Computed values

## Pt$_3$Rh$_2$Al in Cmmm, orthorhombic
r2SCAN results
remark: without LO-TO splitting
highest-frequency Γ mode without LO–TO splitting: 296 cm^-1

## In$_2$AlGaP$_2$As$_2$ in P1, triclinic
B3LYP results
remark: doubtful: it includes the strain energy of another functional's geometry
ΔE vs. P2 order: 5.170 meV atom⁻¹

## orthorhombic perovskite strontium molybdenum trioxide in Imma, orthorhombic, sheared by +2.25% between the [100] and [001] axes
r2SCAN results
mean nearest-neighbour distance: 2.130 Å
shortest center-to-vertex distance in the O coordination polyhedron: 1.967 Å
largest O–ligand distance in the first coordination shell: 2.008 Å

## La$_3$Ru$_2$Ge$_3$ in C2/m, monoclinic, fixed La$_3$Ru$_2$Sn$_3$ cell
PBEsol results
Debye temperature derived from elastic moduli: 221.9 K

## IrRhCoCu in P3m1, trigonal
PBEsol results
N(E) within ~0.2 eV of E$_F$: 1.004 states/eV per atom
Fermi-surface average of v$_F$: 3.315 10⁵ m/s
near-E$_F$ spin polarization: 16.22 %
maximum local spin moment: 1.841 Bohr magnetons

## InGaAl2P4 in R3m
r2SCAN results
CBM effective mass: 0.36 m0

## Ti$_4$CoRh in P4/mmm, tetragonal
r2SCAN results
cell volume per atom: 15 Å3/atom

## Zn4GeSTe4 in I4mm
PBEsol results
ΔE$_f$: -0.2 eV per atom

## CaReSb2 in P4/nmm
PBEsol results
cell volume per atom: 23 Å3/atom

## CaSb$_2$RuO$_6$ in R3, rhombohedral
HSE06 results
remark: doubtful
maximum local spin moment: 1.343 Bohr magnetons

## NiAu in R-3m
PBEsol results
cell volume per atom: 14 Å3/atom

## rutile niobium(IV) oxide
SevenNet-l3i5 (machine-learned potential) results
compression modulus: 237 GPa
measured: NbO2 (tetragonal, I41/a): bulk modulus = 235.42 GPa (296 K, adiabatic, Hill average from single-crystal constants, ultrasonic pulse)